At the GGA-PBEsol level, HfTi2Ge (Cmcm, #63) shows a volumetric mass density of 8.40 g/cm^3, an E_hull (compound itself excluded from the hull) of 14 meV atom⁻¹ and a DOS at the Fermi level of 0.66 per eV per atom. At the r²SCAN level, Ni7GaAs2 (I4/mmm, #139) shows a volumetric mass density of 8.50 g/cm^3, an E_hull (compound itself excluded from the hull) of 23 meV atom⁻¹, an atomisation energy per atom of 4.37 eV per atom and a DOS at the Fermi level of 0.35 per eV per atom.